DFT results

Compound	Space group	Case	Functional	Remark	Result	measured
cubic ruthenium (Ru)	Fm$\bar{3}$m	substitutional Ir ($\mathrm{Ir_{Ru}}$), on 1 of 27 sublattice sites	GGA-PBEsol	-	lattice constant a 3.770 Å; average bond length at the dopant site (12 nearest neighbors) 2.674 Å; per-atom volume change ΔV/V$_0$ 0.179 %	-
cubic AgKCsSbCl$_6$	F$\bar{4}$3m	-	PET-MAD-S 1.6+D3(BJ) (machine-learned potential)	doubtful: the cell and its end members may not have kept one structure	mixing enthalpy with respect to Fm$\bar{3}$m Cs$_2$AgSbCl$_6$ and Fm$\bar{3}$m K$_2$AgSbCl$_6$ 1.193 meV/atom	-
PtNiAl2	Pmn21	(100) surface, 8.3 Å film	GGA-PBE	-	γ$_{surf}$ 1.61 J m-2	-
silver oxide (Ag$_2$O)	-	(111)-cut slab, approx. thickness 8 Å, Se instead of the outermost O	optB86b-vdW	-	calculated E$_{gap}$ 0.98 eV	-
cubic manganese ditelluride (MnTe$_2$)	Pa$\bar{3}$	-	GGA-PBEsol	-	calculated E$_{gap}$ 0.00 eV	-
fluorite-type Al2Cu	Fm-3m	(110) surface, 4.0 Å film	DFT-LDA	doubtful: it includes the strain energy of another functional's geometry	γ$_{surf}$ 1.48 J m-2	-
InGaN2	P3m1	Ge substituting for Ga, 1 in 9	GGA-PBEsol	-	lattice constant a 3.358 Å; c lattice constant 5.520 Å; average bond length at the dopant site (4 nearest neighbors) 1.933 Å; per-atom volume change ΔV/V$_0$ 0.606 %	-
monoclinic yttrium niobate (YNbO$_4$)	P2$_1$	-	GGA-PBE	without LO-TO splitting	ω$_{max}$(Γ) 738 cm^-1	YNbO4 (M fergusonite (monoclinic), C2/c): highest zone-centre phonon = 832 cm⁻¹ (Raman-active modes only, Raman spectroscopy)